First-principles data

crystal, space group, theory, energy offset ΔE to the next same-spin valence band [eV], absolute VBM↑–VBM↓ separation [eV]
CdInPuBr6, P-31c, r2SCAN+rVV10, 0.00, 0.28